Computed values

HSE06 ΔSCF on r2SCAN geometries predicts that the O atom (of those within 4 Å) whose 1s level changes most at an O vacancy holding one H (charge +1) in amorphous In₂O₃ (remark: not checked against measurements; a learned potential made the glass; some sites include a lasting rearrangement of the glass) has a scatter (1σ) of the core-level O 1s binding-energy shift (over 21 sites) of 0.32 eV.